DFT results

clean α-Al2O3(0001) surface, C atom (in C4H12NSi; bonded to 3 H and C; one of 2 alike) of reacted SiH3(NEt2) (split into C4H12NSi (on Al and O) and H (on Al)), surface coverage 0.73 nm⁻² by r2SCAN ΔSCF on r2SCAN+rVV10 geometries (remark: not checked against measurements; other products may be lower) → core-level C 1s binding-energy shift (relative to C bonded to 3 H and C in gaseous SiH3(NEt2)) -0.48 eV, initial-state part of the C 1s shift (relative to C bonded to 3 H and C in gaseous SiH3(NEt2)) 0.36 eV, final-state (screening) part of the C 1s shift (relative to C bonded to 3 H and C in gaseous SiH3(NEt2)) -0.84 eV
SiO2 on the polar faces of 4H-SiC, C atom (bonded to 4 Si at 1.86 to 1.91 Å; 2.2 Å from the defect's centre; 3.8 Å into the 4H-SiC from the interface at the Si face (0001) of 4H-SiC) at interstitial H (charge -1; 2.5 Å into the 4H-SiC from the interface at the Si face (0001) of 4H-SiC) in a stack by PBEsol ΔSCF on HSE06 geometries (remark: atoms' shifts narrowly missed their lab check; one small model of the interface) → C 1s CLS vs. the mean BE inside defect-free 4H-SiC -0.59 eV, carbon 1s chemical shift excluding final-state screening, referred to the average photoemission line inside the defect-free SiC (4H polytype) -0.55 eV, final-state shift ΔE_final(C 1s) vs. the mean line inside defect-free 4H-SiC -0.04 eV